Calculated properties

formula & space group & theory & remark & enthalpy of formation [eV/atom] \\
\hline
orthorhombic CaH4Pt & #71 & DFT-PBEsol & - & -0.52 \\
triclinic Mg3S5SeZn3 & #1 & DFT-r2SCAN & - & -1.28 \\
hexagonal CSnY2 & #194 & DFT-r2SCAN & - & -0.72 \\
Pd7Au5 & C2/m & MACE-MPA-0 (machine-learned potential) & - & -0.05 \\
trigonal InSe3Sn & #162 & mBEEF & doubtful: it includes the strain energy of another functional's geometry & -0.36 \\
monoclinic Nb3Se8W & #8 & rVV10 & - & -0.71 \\
tetragonal Al5Co4Nb & #123 & DFT-r2SCAN & - & -0.51 \\
tetragonal MgPt2Y & #123 & PET-MAD-S 1.6 (machine-learned potential) & doubtful: it relaxed to a cell whose proportions differ from the given one's by over 8% & -1.09 \\